First-principles data

[LDA] Ir6BeGa4Al (space group P4mm), (001) surface: surface energy = 2.0 J/m²
[r²SCAN] Ti2PSe2 (space group No. 166), (0001) facet: surface energy = 0.1 J/m²
[r²SCAN] Ni6B5 (space group No. 15), (001) facet, spin-restricted: surface energy = 1.8 J/m²
[r²SCAN] Ni8GeSi7 (space group No. 2), (20-1) facet, spin-restricted: surface energy = 1.9 J/m²
[r²SCAN] Ba3Pt7Au8 (space group Cmmm), (130) surface: surface energy = 1.2 J/m²
[r²SCAN] La3IrO6 (space group No. 148), (21-34) facet: surface energy = 1.1 J/m²
[r²SCAN] TiNiRh2 (space group No. 123), (101) facet: surface energy = 2.5 J/m²
[LDA] osbornite (TiN), (100) facet: surface energy = 1.7 J/m²
[r²SCAN] Sr2BiAlO6 (space group No. 14), (112) facet: surface energy = 1.3 J/m²
[r²SCAN] Ag2GaO4 (space group No. 141), (103) facet: surface energy = 0.7 J/m²
[r²SCAN] HfRhAs (space group P63mc), (10-10) surface: surface energy = 1.9 J/m²
[r²SCAN] NiRu (space group No. 59), (011) facet: surface energy = 2.8 J/m²
[r²SCAN] ZrIrBe (space group No. 189), (20-21) facet: surface energy = 2.4 J/m²
[r²SCAN] NbPtAl (space group No. 63), (100) facet: surface energy = 2.3 J/m²
[r²SCAN] Mg4W13Ru12 (space group No. 217), (211) facet: surface energy = 2.8 J/m²
[r²SCAN] SrLaMgSbO6 (space group No. 4), (011) facet: surface energy = 1.4 J/m²